DFT results

Q: What does r2SCAN+rVV10 with HSE06 band edges give for Bi(01-12)/LiRhO2(10-14) (remark: this method failed a lab check: a barrier's change between two metals on one substrate)?
A: The electron barrier height is 2.04 eV and the hole barrier height is 1.34 eV.

Task: estimate the r2SCAN with HSE06 band edges result for Ni2P on diamond(111) (remark: this method failed its lab check).
Answer: electron barrier height 4.42 eV and hole barrier height 0.88 eV

Task: estimate the r2SCAN+rVV10 with HSE06 band edges result for Na2O(111) with an Ag(001) overlayer.
Answer: electron barrier height 2.44 eV

Task: estimate the r2SCAN with HSE06 band edges result for a WSi2/Si(110) Schottky junction, with La segregation (remark: this method failed its lab check).
Answer: electron barrier height 0.46 eV and hole barrier height 0.66 eV

Task: estimate the r2SCAN+rVV10 with HSE06 band edges result for ML SnSe2 on a Hf(0001) electrode (remark: the sheet didn't stay whole; this method failed a lab check: a barrier's change between two contacts, against spectra).
Answer: electron barrier height 0.742 eV and hole barrier height 0.693 eV

Task: estimate the r2SCAN+rVV10 with HSE06 band edges result for NiSb(10-11)/KF(100) (remark: this method failed a lab check: a barrier's change between two metals on one substrate).
Answer: electron barrier height 2.90 eV and hole barrier height 5.50 eV

Q: What does r2SCAN+rVV10 with HSE06 band edges give for NiSi2(111)/HgF2(111) (remark: this method failed a lab check: a barrier's change between two metals on one substrate)?
A: The electron barrier height is -0.37 eV and the hole barrier height is 2.86 eV.

Task: estimate the r2SCAN with hybrid band edges result for an a-TaO1.52N0.65 gate dielectric on ML WS2 (remark: a learned potential made the glass; this method failed its lab check).
Answer: CBO (TaO1.52N0.65 − WS2) 0.352 eV and VBO (WS2 − TaO1.52N0.65) 1.37 eV

Q: What does HSE06 hybrid DFT give for Ga substituting for Si at the NiSi2(001)/Si(001) interface (1.69×10¹⁴ per cm²) (remark: an idealized interface; the same calculation in r2SCAN failed its lab check)?
A: The n-type Schottky barrier ΦBn is 0.38 eV and the barrier height for hole injection from the contact is 0.77 eV.

Task: estimate the r2SCAN+rVV10 with HSE06 band edges result for monolayer ZrSe3 on TiN(100) (remark: the sheet didn't stay whole; this method failed a lab check: a barrier's change between two contacts, against spectra).
Answer: electron barrier height 0.332 eV and hole barrier height 0.892 eV

Q: What does r2SCAN+rVV10 with HSE06 band edges give for ML ZrSe2 on a PdBi2 electrode (remark: this method failed a lab check: a barrier's change between two contacts, against spectra)?
A: The electron barrier height is 0.227 eV and the hole barrier height is 0.815 eV.

Task: estimate the r2SCAN meta-GGA result for C substituting for Ge or Si at the C49-TiSi2(010)/Si0.5Ge0.5(001) interface (1.62×10¹⁴ per cm²) (remark: another sort of site lies lower; a lone dopant may differ; an idealized interface; this method failed its lab check).
Answer: n-type Schottky barrier ΦBn 0.36 eV and barrier height for hole injection from the contact 0.23 eV

Task: estimate the r2SCAN+rVV10 with HSE06 band edges result for NdSb(100)/InAs(110) (remark: this method failed a lab check: a barrier's change between two metals on one substrate; 4f levels left out).
Answer: electron barrier height -0.51 eV and hole barrier height 0.80 eV

Q: What does r2SCAN+rVV10 with HSE06 band edges give for R-3m Ti5Al2C3(0001) on Pnma BaCu2Se2(100) (remark: this method failed a lab check: a barrier's change between two metals on one substrate)?
A: The electron barrier height is 0.74 eV and the hole barrier height is 0.95 eV.

Task: estimate the r2SCAN with HSE06 band edges result for a Cu2Sb/diamond(110) Schottky junction (remark: this method failed its lab check).
Answer: electron barrier height 4.06 eV and hole barrier height 1.23 eV

Task: estimate the r2SCAN+rVV10 with HSE06 band edges result for CaF2(111) with a Cu(001) overlayer.
Answer: electron barrier height 3.72 eV

Q: What does r2SCAN with HSE06 band edges give for an IrO2/BP(001) Schottky junction (remark: this method failed a lab check: a barrier's change between two contacts on one III–V crystal; this method failed a lab check: a barrier's change between two nitrides or other such compounds on Si or Ge)?
A: The electron barrier height is 0.07 eV and the hole barrier height is 1.88 eV.

Task: estimate the r2SCAN meta-GGA result for Al(001) contact on As-terminated GaAs(001) with an interfacial H interstitial (1.56×10¹⁴ per cm²) (remark: an idealized interface; this method failed its lab check on Si and Ge).
Answer: n-type Schottky barrier ΦBn 0.49 eV and barrier height for hole injection from the contact 0.47 eV

Q: What does r2SCAN with hybrid band edges give for amorphous Mg0.8Al0.2O1.1 on Ge (remark: a learned potential made the glass; this method failed its lab check)?
A: The CBO (Mg0.8Al0.2O1.1 − Ge) is 2.696 eV and the VBO (Ge − Mg0.8Al0.2O1.1) is 2.753 eV.

Q: What does r2SCAN with HSE06 band edges give for TiGe2 on ZnSe(001) (remark: this method failed a lab check: a barrier's change between two contacts on one III–V crystal; this method failed a lab check: a barrier's change between two nitrides or other such compounds on Si or Ge)?
A: The electron barrier height is 0.63 eV and the hole barrier height is 1.66 eV.

Task: estimate the r2SCAN with HSE06 band edges result for a Pt2Te3/Si(111) Schottky junction (remark: this method failed its lab check).
Answer: electron barrier height 0.80 eV and hole barrier height 0.32 eV

Task: estimate the r2SCAN+rVV10 with HSE06 band edges result for monolayer PtS2 on Hf(10-10) (remark: the sheet didn't stay whole; this method failed a lab check: a barrier's change between two contacts, against spectra).
Answer: electron barrier height 2.179 eV and hole barrier height 0.471 eV

Task: estimate the r2SCAN+rVV10 with HSE06 band edges result for Sb2Te(0001)/Hf2N2S(0001) (remark: this method failed a lab check: a barrier's change between two metals on one substrate).
Answer: electron barrier height 0.13 eV and hole barrier height 1.62 eV

Task: estimate the r2SCAN with HSE06 band edges result for an Ir2Si/H-terminated diamond(001) Schottky junction (remark: this method failed its lab check).
Answer: electron barrier height 4.88 eV and hole barrier height 0.41 eV